{"formula": "MgAl4SiP6", "sg": "P2_1", "xc": "DFT (r2SCAN)", "ρ [g cm⁻³]": 2.32, "formation energy ΔE_cp relative to the most competing phases [meV/atom]": 17, "cohesive energy [eV atom⁻¹]": 4.09}
{"formula": "PdAsSe", "sg": "Pbcn", "xc": "r2SCAN+rVV10", "total magnetic moment per atom [μ_B/atom]": 0.00}